First-principles data

| Crystal | Case | Method | Remark | Result |
|---|---|---|---|---|
| an O vacancy with added NH near the interface of amorphous SiO2 on β-Ga2O3(-201) | 1.0 Å into the β-Ga2O3 from interface 1 | r²SCAN | one site in one model; not checked against measurements | NH-radical binding energy (bound if >0), q = 0 before and after binding 5.71 eV; binding energy (positive if bound) relative to a free NH radical (Fermi level at mid-gap of β-Ga2O3) 5.65 eV; binding energy (positive if bound) relative to a free NH radical (Fermi level at the CBM of β-Ga2O3) 5.71 eV |
| O vacancy with an extra NH near the interface between amorphous InGaZnO$_{4}$ and its amorphous SiO$_{2}$ overlayer (structural model 2) | 6.6 Å from interface 1 on the amorphous InGaZnO$_{4}$ side | r²SCAN | one site in one model; the passivant doesn't stay bonded at the defect; its depth differs with its charge; not checked against measurements | NH-radical binding energy (bound if >0), q = +1 before and after binding 4.74 eV |
| NH-decorated O vacancy near the interface of orthorhombic HfO$_{2}$(100) on an amorphous SiO$_{2}$ layer | 0.3 Å from interface 1, on the orthorhombic HfO$_{2}$ side | HSE | one site in one model; includes a wider rearrangement of the stack; not checked against measurements | NH-radical binding energy (bound if >0), q = +1 before and after binding 4.52 eV |
| O-vacancy defect with NH added, near the a-HfO$_{2}$/a-In$_{2}$O$_{3}$ heterointerface | 1.3 Å from interface 1 on the amorphous In$_{2}$O$_{3}$ side | HISS | one site in one model; a nearby site is lower; a lower state of another sort isn't counted; a lower structure may be missing; the passivant doesn't stay bonded at the defect; the defect moves or rebonds away from this site; includes a wider rearrangement of the stack; an unsure charge correction; its depth differs with its charge; not checked against measurements | E$_{b}$ vs. free NH radical (E$_{F}$ = E$_{VBM}$ of a-In$_{2}$O$_{3}$, positive if bound) 11.76 eV; energy released on attaching a gas-phase NH radical with E$_{F}$ midway between the VBM and CBM of amorphous In$_{2}$O$_{3}$ 5.84 eV |
| a regular As-As bond with added NH near the interface of Al2O3 on As-terminated In0.5Ga0.5As(001) | 1.2 Å into the In0.5Ga0.5As from interface 1, the upper As-terminated (001) face of In0.5Ga0.5As against Al2O3 | HSE | one site in one model; a lower structure may be missing; includes a wider rearrangement of the stack; not checked against measurements | NH-radical binding energy (bound if >0), q = +1 before and after binding 3.61 eV; NH-radical binding energy (bound if >0), q = 0 before and after binding 3.42 eV; E$_{b}$ (positive = bound) vs. free NH radical, E$_{F}$ = E$_{VBM}$ of In$_{0.5}$Ga$_{0.5}$As 3.44 eV; binding energy of NH relative to the free radical (positive = bound), Fermi energy at the In$_{0.5}$Ga$_{0.5}$As gap centre 3.42 eV; binding energy (positive if bound) relative to a free NH radical, Fermi level at the CBM of In$_{0.5}$Ga$_{0.5}$As 3.42 eV |
| O vacancy with added NH near the interface of SiO2 on Si0.5Ge0.5(001) strained to Si | located in Si$_{0.5}$Ge$_{0.5}$, interface 1 at a distance of 0.3 Å | r²SCAN | one site in one model; not checked against measurements | NH-radical binding energy (bound if >0), q = 0 before and after binding 6.21 eV; E$_{b}$ (positive = bound) vs. free NH radical, E$_{F}$ = E$_{VBM}$ of Si$_{0.5}$Ge$_{0.5}$ 6.21 eV; binding energy of NH relative to the free radical (positive = bound), Fermi energy at the Si$_{0.5}$Ge$_{0.5}$ gap centre 6.21 eV; binding energy (positive if bound) relative to a free NH radical, Fermi level at the CBM of Si$_{0.5}$Ge$_{0.5}$ 6.21 eV |